DFT results

V₂Ni₃ (Cmcm), (110) face, 8.3 Å film / r2SCAN+rVV10 / net magnetization 0.32 μB/atom
Pt₄NiGa (Cmmm), (100) face, 7.8 Å film / v2-sregTM / net magnetization 0.20 μB/atom
V₂W₅, (001)-cut slab, about 14 Å thick ({310} on the underlying cubic axes), with Cr for the outermost W / GGA-PBEsol / net magnetization 0.11 μB/atom
PuAs (plutonium arsenide) (Fm3̄m) / BEEF-vdW / net magnetization 2.50 μB/atom; vs experiment: saturation moment per atom = 0.175 μB (NaCl type, extrapolated to 0 K)
La₃MnGa₃Ge₂ (P6̄2m), (101̄0) face, 18.7 Å film / GGA-PBEsol (remark: not the ground state) / net magnetization 0.29 μB/atom
FeGa₂Al₆, (101̄0)-cut slab, about 12 Å thick (on the ordered crystal's own axes) / r²SCAN / net magnetization 0.14 μB/atom
ZrCoGe (P4/nmm), (001) face, 6.4 Å film / r²SCAN / net magnetization 0.33 μB/atom
Co₂PtAl₃ (P4/mmm), (110) face, 7.9 Å film / r²SCAN / net magnetization 0.26 μB/atom
Mn₃Cu₄Ge₂, (101̄0)-cut slab, about 12 Å thick (on the ordered crystal's own axes), with Pd for the outermost Cu / GGA-PBEsol / net magnetization 1.07 μB/atom
ScHfCo2 (P4/mmm), (110) surface, 6.6 Å film / GGA-PBEsol / net magnetization 0.00 μB/atom
Ir₃CoSi₂ (Pmc2₁) / r²SCAN / net magnetization 0.20 μB/atom
CoPtNi₃ (R3m), (112̄0) face, 7.7 Å film / HSEsol / net magnetization 1.00 μB/atom
Fe₄Al₃Si (P4/mmm) / HSE / net magnetization 0.23 μB/atom
Rb₂OsF₆ (Fm3̄m), (111) face, 14.9 Å film / GGA-PBEsol / net magnetization 0.22 μB/atom
Mn₂Co₃Ge (P3̄m1), (101̄0) face, 6.9 Å film / GGA-PBEsol / net magnetization 1.47 μB/atom
FeCoNi₃Pt₃ (C2/m) / r2SCAN+rVV10 / net magnetization 1.16 μB/atom